hybrid DFT (HSE06) gives SZr2 [Cmcm] a computed band gap of 0.00 eV.

PBEsol+DMFT predicts that CaCuO6RuSr [R3] has a computed band gap of 0.00 eV.

DFT (r2SCAN) gives melilite-type Ba2CuGe2O7 (100) (8.5 Å thin film) a computed band gap of 0.86 eV.

hybrid DFT (HSE06) predicts that Cr4Ru [I4/m] has a computed band gap of 0.00 eV.

hybrid DFT (HSE06) predicts that Ni6Pd2SbSn3 [Pmm2] has a computed band gap of 0.00 eV.

AM05 gives C4MoTi2Zr2 [Cm] a computed band gap of 0.00 eV.

DFT (PBEsol) predicts that the (110) surface of RhPdZnGa [F-43m] (12.7 Å film) has a computed band gap of 0.00 eV.

PBEsol+DMFT predicts that Rh2ScSi [I4/mmm] has a computed band gap of 0.00 eV.

hybrid DFT (HSE06) predicts that a (110) thin film of NbPt2 (≈10 Å thick, Nb → Hf substitution at the outermost Nb sites) has a computed band gap of 0.00 eV.

OFR2 predicts that Ba2NiO4 (001) [I4/mmm] (19.3 Å thin film) has a computed band gap of 0.00 eV.

hybrid DFT (HSE06) predicts that Cu2Nb (11-20) [P6/mmm] (10.6 Å thin film) has a computed band gap of 0.00 eV.

DFT (r2SCAN) predicts that ordered MgIn0.75Ga0.25 (110) [P4/mmm] (4.5 Å thin film) has a computed band gap of 0.00 eV.